With r²SCAN+rVV10 on rescaled rev-vdW-DF2 geometries, we obtain for Cl in place of one Ti atom 2.8 Å below the Si/Ti-terminated C54-TiSi2(131) surface (axes a < b < c, Cl relaxes off the site) (remark: the same calculation in rev-vdW-DF2 missed its lab check on pure metals; metastable, as a structure with a displaced host atom lies over 1 eV lower; reference state: a host atom moved far off its site; reference state: metastable, as a structure with a displaced host atom lies lower) a segregation energy ΔE$_{seg}$ referenced to a like site 4.6 Å beneath the surface (negative values favour this site) of -0.12 eV. With rev-vdW-DF2, we obtain for molybdenum substituting for a single silicon atom 0.6 Å beneath the nickel-terminated (100) surface of delta-Ni$_2$Si (axes b < a < c) (remark: this method missed its lab check on pure metals; reference state: metastable, as a structure with a displaced host atom lies lower) a segregation energy ΔE$_{seg}$ referenced to a like site 3.5 Å beneath the surface (negative values favour this site) of -0.15 eV. Calculations on Ta-site Mg at the energy barrier top for 1/2[1-11] shear on (110) in cubic Ta in No. 229 with RPBE on r²SCAN geometries (remark: not checked against measurements) yield a segregation energy at the site closest to the fault plane (negative = bound) of -0.104 eV. With PBEsol on r²SCAN geometries, we obtain for substitutional Br on the O site at the (11-20) prismatic stacking fault in hexagonal ZnO in No. 186 (with a shift of 1/2[1-101], charge +1) (remark: not checked against measurements) a segregation energy at the site closest to the fault plane (negative = bound) of -0.397 eV. With r2SCAN meta-GGA, we obtain for vanadium on a niobium site at a coherent twin boundary (CTB) on (112) in cubic Nb in No. 229 (after sliding sideways from the ideal structure) (remark: not checked against measurements; the reference site may not be converged) a segregation energy at the site closest to the fault plane (negative = bound) of -0.011 eV. With r²SCAN+rVV10 on rescaled rev-vdW-DF2 geometries, we obtain for F in place of one Ni atom 1.4 Å below the Al-terminated NiAl(100) surface (F relaxes off the site) (remark: the same calculation in rev-vdW-DF2 missed its lab check on pure metals; metastable, as the impurity lies over 1 eV lower away from the site) a segregation energy ΔE$_{seg}$ referenced to a like site 4.3 Å beneath the surface (negative values favour this site) of -0.06 eV. Calculations on Ru-site Ge at the energy barrier top for 1/3[1-100] shear on (0001) in hexagonal Ru in No. 194 with PBEsol on r²SCAN geometries (remark: not checked against measurements; the reference site may not be converged) yield a segregation energy at the site closest to the fault plane (negative = bound) of -0.621 eV. Calculations on substitutional Zr on the Si site at the I3 (T2) (0001) stacking fault in hexagonal Si in No. 194 (charge 0) with HSE06 on r²SCAN geometries (VASP) (remark: not checked against measurements) yield a segregation energy at the site closest to the fault plane (negative = bound) of 0.514 eV and a minimum segregation energy among sites near the fault, negative if attractive of -0.013 eV. Calculations on Sn on N's site at the prismatic stacking fault on (11-20) in GaN in P63mc (with a shift of 1/2[1-101], charge -1) with r2SCAN meta-GGA (remark: not checked against measurements) yield a segregation energy at the site closest to the fault plane (negative = bound) of -1.373 eV. Calculations on Mo-site Ca at the energy barrier top for 1/2[1-11] shear on (110) in cubic Mo in No. 229 with RPBE on r²SCAN geometries (remark: not checked against measurements) yield a segregation energy at the site closest to the fault plane (negative = bound) of -0.668 eV. With HSE06 on r²SCAN geometries (VASP), we obtain for Sn_Ge at the (111) intrinsic stacking fault in cubic Ge in No. 227 (charge 0) (remark: not checked against measurements) a segregation energy at the site closest to the fault plane (negative = bound) of -0.043 eV. With rev-vdW-DF2, we obtain for C in place of one Si atom 0.4 Å below the Sc-terminated ScSi(010) surface (axes c < a < b) (remark: this method missed its lab check on pure metals; reference state: run without spin, though it may be magnetic) a segregation energy ΔE$_{seg}$ referenced to a like site 5.4 Å beneath the surface (negative values favour this site) of -0.07 eV.